Compound, Symmetry, Functional, Result
TaRu2Ge, I4/mmm, r2SCAN, shear modulus μ 90 GPa; Young's modulus of elasticity 242 GPa
TiGaF6, P-1, HSE06, mean atomic volume 13.6 Å^3/atom
ScGdRb2O4, P2/c, r²SCAN+rVV10, volumetric mass density 5.69 g/cm^3; energy above the lowest-energy combination of other phases 22 meV per atom; cohesive energy Ec 5.64 eV/atom
Mg8Cu2S9(2-1-12) surface, P-31m, r²SCAN+rVV10, γ_surf 0.61 J/m2